[PBEsol on HSE06 geometries] AlN (aluminum nitride), B_Al-V_Al complex, charge 0, spin 3/2, about C1 symmetry, nucleus: Al with 4 N at 1.86 to 1.93 Å, 3.57 Å from the atom with the most spin (remark: the isotropic part lacks core polarization): ²⁷Al isotropic hyperfine coupling constant = -7.30 MHz, axial part b of the aluminum-27 hyperfine interaction (A∥ = A_iso + 2b) = 0.35 MHz
[hybrid DFT (HSE06)] α-Al2O3 [R-3c], interstitial Al, charge +2, spin 1/2, about C3 symmetry, nucleus: Al with 6 O at 1.91 to 1.99 Å and 1 Al at 2.25 Å, part of the defect, 2.25 Å from the atom with the most spin (remark: this charge is never the stable one; the isotropic part lacks core polarization): ²⁷Al isotropic hyperfine coupling constant = 587 MHz, axial part b of the aluminum-27 hyperfine interaction (A∥ = A_iso + 2b) = 28.4 MHz